Computed values

formula & symmetry & system & functional & result \\
\hline
In8SbP7 & F-43m & - & r2SCAN+rVV10 & volume per atom 26.5 Å³/atom \\
Tl3VO4 & P63 & - & r²SCAN & formation energy per atom -1.69 eV atom⁻¹ \\
PtCuBe2 & Fm-3m & - & r²SCAN & volume per atom 10.6 Å³/atom \\
ordered CuGaTe0.5Se1.5 & C2 & (101) facet & r²SCAN & γ_surf 0.43 J m-2 \\
Ge2MoO7 & Cm & - & r²SCAN & magnetic moment per atom 0.00 μ_B/atom \\
Ca3MgSb2N6 & C2/m & - & r2SCAN+rVV10 & bulk modulus 153 GPa \\
Li3U3Sb4 & I-43d & face: (1 0 0) & PET-OMat, on slabs that it relaxed and DFT didn't & average surface energy of the equilibrium crystal shape from slabs relaxed only with a machine-learning potential 0.40 J m-2; percentage of total facet area on the dominant form of the equilibrium habit, from slabs relaxed by a machine-learned force field (MLFF) alone 86 %; Wulff shape flatness (slabs relaxed with an MLIP only) 1; Wulff shape elongation (slabs relaxed with an MLIP only) 1; Wulff shape sphericity from slabs relaxed only with a machine-learned potential 0.96; percentage of {100} faces in the equilibrium morphology by area, from slabs optimized solely with a machine-learning force field 0.00 % \\
ZnBeSe2 & Pmc21 & - & r2SCAN+rVV10 & formation energy per atom -0.86 eV atom⁻¹ \\